Computed values

Na₂HfSnSe₄ in P2/m by r²SCAN+rVV10 => electric field gradient (EFG) Vzz at hafnium nuclei -16.1 ×10²¹ V/m², (Vxx − Vyy)/Vzz at the Hf site 0.16, Hf quadrupolar coupling magnitude 1311 MHz, frequency of the uppermost Hf NQR line 280 MHz, electric field gradient (EFG) Vzz at tin nuclei 2.50 ×10²¹ V/m², (Vxx − Vyy)/Vzz at the Sn site 0.07
BaLaNi₄Si₂ in P6̄m2 by DFT (r2SCAN) => mean atoms-in-molecules (AIM) basin volume for Ba 27.7 Å^3, mean atoms-in-molecules (AIM) basin volume for La 22.6 Å^3, mean atoms-in-molecules (AIM) basin volume for Ni 15.6 Å^3, mean atoms-in-molecules (AIM) basin volume for Si 18.1 Å^3
SrLaPd₂P₂ in P3̄m1 by DFT (r2SCAN) => unscreened plasma energy of the conduction electrons 3.67 eV, smallest principal value of unscreened ħω_p 0.56 eV, lowest-energy plasmon 13.86 eV, αs (opaque sample) 56 %, visible light transmittance of a 10 nm film 41 %, energy width ΔE of the hyperbolic window 0.70 eV
Rb₂NiPt₂O₆ in C2/m by r²SCAN+U => ⟨μ_spin(Ni)⟩ including induced moments 2 μ_B